Computed values

| crystal | space group | case | functional | remark | result |
|---|---|---|---|---|---|
| ilmenite-type MgSnO3 | R-3 | - | PBEsol | without LO-TO splitting | top optical phonon 615 cm⁻¹ |
| triclinic SrCu2GeS3Se | P1, #1 | - | r2SCAN | - | energy of formation -0.89 eV per atom |
| Ti5VNiPd | Pmm2 | +3% biaxial strain in the (100) plane | r2SCAN+SOC | - | calculated band gap 0.00 eV |
| monoclinic Sc4PAsBi2 | P2/m, #10 | under 1 GPa | MS2 | - | density of states within about 0.2 eV of the Fermi level 0.250 states/eV per atom |